{"formula": "a free-standing (11-20) film of 6 cation layers cut from α (corundum, R-3c) Ga2O3", "case": "indexed on a 5.0 × 5.0 × 13.4 Å cell, with 4 H2O taken up on each face per 39 Å² cell", "xc": "one-shot HSE06 on r²SCAN+rVV10 orbitals and geometries", "remark": "not checked against measurements", "energy relative to the bulk β (C2/m) phase and free H2O at 0 K [meV per cation]": 4.3, "energy of the crystal that it was cut from relative to the bulk β (C2/m) phase [meV per cation]": 72.4}